First-principles data

At the ωB97X-D3(BJ) level, the gas-phase formation of MoOClF₃ and HCl from MoOCl₂F₂ and HF by protonolysis shows a Mo-F distance (new bond in the first product) of 1.84 Å, a Mo-F Mayer bond order (new bond in the first product) of 0.91, a Hirshfeld charge on the Mo in the first product of 1.05 e, a H-Cl distance (new bond in the second product) of 1.28 Å and a H-Cl Mayer bond order (new bond in the second product) of 0.99.